Calculated properties

r2SCAN+rVV10 run on Ge2Te3 in #5, temperature: 300 finished: lattice thermal conductivity along c at 300 K by the Boltzmann equation in r2SCAN = 0.42 W/(m K)
r²SCAN run on ordered CdSe0.5S0.5 in #160, temperature: 300 finished: lattice thermal conductivity along c at 300 K by the Boltzmann equation in r2SCAN = 7.64 W/(m K)
r²SCAN run on SrZn2N2 in #164, temperature: 300, grain: 1 finished: lattice thermal conductivity along c at 300 K by the Boltzmann equation in r2SCAN = 8.92 W/(m K)
r2SCAN+rVV10 run on wurtzite indium monophosphide, temperature: 300, grain: 2 finished: lattice thermal conductivity along c at 300 K by the Boltzmann equation in r2SCAN = 59.84 W/(m K) [observed: InP (phase not stated): thermal conductivity 0.68 W/(cm K), or 68 W/(m K) (substrate, typical value)]